{"compound": "VFe3O6", "space_group": "R-3", "method": "r2SCAN+U", "density ρ [g/cc]": 5.15, "energy relative to competing phases [meV per atom]": 0}
{"compound": "ZnSO4", "space_group": "P-1", "experiment": "ZnSO4 (orthorhombic, Pnma): formation enthalpy = -978.2 kJ/mol (298 K)", "method": "r2SCAN", "formation enthalpy [eV atom⁻¹]": -1.5}
{"compound": "Co3Ca2Ge5", "space_group": "C2/c", "method": "r2SCAN", "net magnetization [Bohr magnetons per atom]": 0.0}
{"compound": "Tc3ReHf2", "space_group": "R-3m", "method": "r2SCAN", "formation enthalpy [eV atom⁻¹]": -0.4}